Ta4O5 (Cmmm, orthorhombic) by r2SCAN+rVV10 -> fraction of incident solar radiation absorbed by a flat surface 57 %, plasmonic quality factor −ε_1/ε_2 at 633 nm 0.00, 633 nm reflectivity 43 %